{"formula": "interstitial O near the interface of SiO2 on 4H-SiC(11-20)", "case": "0.4 Å into the amorphous SiO2 from interface 2, bonded to 1 C + 2 Si at charge 0, bonded to 2 Si at charge -2", "xc": "TASK", "remark": "one site in one model; its rebonding leaves an atom further out short of a bond; its depth differs with its charge; the same calculation in HSE06 missed its lab check", "effective correlation energy U for defect charge q = -1 [eV]": 0.41}
{"formula": "gas-phase oxidative addition TaHCp2 + HF → TaH2Cp2F", "xc": "ωB97X-D3(BJ)", "Hirshfeld charge of Ta in the first reactant [e]": 0.24, "internuclear distance of the reacting F–H bond in the second reactant [Å]": 0.93, "Mayer bond order of the reacting F-H bond in the second reactant": 0.97, "Hirshfeld charge on F in the second reactant [e]": -0.22}
{"formula": "a-Ga-Zn-O (cation ratio Ga:Zn = 2:1)", "case": "O atom (bonded to 2 Ga and 1 Zn; 3.01 Å from the defect) at interstitial H (charge -1; as H on metal; nearest metals Zn at 1.6 Å, Zn at 1.7 Å, Zn at 2.8 Å, Ga at 3.0 Å and Zn at 3.1 Å)", "xc": "LAK on r²SCAN geometries", "remark": "such values missed their lab check; a learned potential made the glass; usually not the lowest form at this charge", "¹⁷O QCC (C_Q) [MHz]": 4.42}
{"formula": "a-In-Zn-O (cation ratio In:Zn = 1:2)", "case": "O atom (bonded to 4 Zn; 3.52 Å from the defect) at interstitial H (charge +1; as a hydroxyl; nearest metals Zn at 2.4 Å, Zn at 2.5 Å, Zn at 2.6 Å, In at 2.7 Å and Zn at 3.0 Å)", "xc": "r2SCAN", "remark": "such values missed their lab check; a learned potential made the glass", "¹⁷O QCC (C_Q) [MHz]": 2.19, "η_Q": 0.38}
{"formula": "amorphous In-Ga-Zn-O (In:Ga:Zn = 3:2:1)", "case": "Zn atom (bonded to 4 O; 3.09 Å from the defect) at an O vacancy (charge +2; the missing O was bonded to 1 In, 2 Ga and 1 Zn; nearest metals In at 2.3 Å, Ga at 2.3 Å, Ga at 2.4 Å, Zn at 2.9 Å and Ga at 3.0 Å)", "xc": "HSE06 on r²SCAN geometries", "remark": "such values missed their lab check; a learned potential made the glass", "⁶⁷Zn quadrupolar coupling constant C_Q [MHz]": 36.1}
{"formula": "α-cristobalite SiO2(101) with 4.9 NH2 per nm²", "case": "surface Si atom (bonded to 3 O, and to O of the adsorbate; 1.6 Å below the adsorbate-free surface's top heavy atom) beside reacted CO (turned into CH2NO (with NH2 from the slab, on Si)), coverage 0.61 per nm²", "xc": "r²SCAN+rVV10", "remark": "one of several forms of this termination; the surface is metastable, as it has a lower form; other products may be lower", "shortest Si-O bond distance [Å]": 1.60, "largest bond length d(Si–O) [Å]": 1.61, "distance from surface Si to the bonded O atom of the adsorbate [Å]": 1.65}
{"formula": "fluorinated anatase TiO2(101), with 5.2 terminal F and 5.2 bridging F per nm²", "case": "recoil ejection of F from the surface, kick along the outward normal to the F atom, which has 1 F-Ti bond to the surface and is outermost, 1.16 nm² cell at 0 K, one trajectory after a recoil of 6.392 eV", "xc": "r²SCAN molecular dynamics", "m(F) within the atomic spheres at t = 7.02 fs [Bohr magnetons]": 0.00, "m(F) within the atomic spheres at t = 15.72 fs [Bohr magnetons]": 0.00, "m(F) within the atomic spheres at t = 27.25 fs [Bohr magnetons]": 0.32, "m(F) within the atomic spheres at t = 39.7 fs [Bohr magnetons]": 0.48, "m(F) within the atomic spheres at t = 57.43 fs [Bohr magnetons]": 0.61}
{"formula": "clean GaAs(110)", "case": "surface Ga atom (bonded to H and 3 As; 0.1 Å below the adsorbate-free surface's top heavy atom) beside the adsorbed product of the step H2 → H* + H* (H2 dissociates at a bond to H), surface coverage 0.74 nm⁻²", "xc": "HSE06 ΔSCF on r²SCAN+rVV10 geometries", "remark": "its lab check passed, but had no case like this; the product may have lower forms", "Ga 2p3/2 binding energy shift relative to the substrate peak [eV]": -0.24}